Simulation summary

NiWSi (Amm2), under +4.5% shear between [010] and [100] | DFT-PBE | mean NN distance: 2.409 Å | distance from tungsten to the closest atom in its first coordination shell: 2.630 Å | distance from tungsten to the furthest atom in its first coordination sphere: 3.006 Å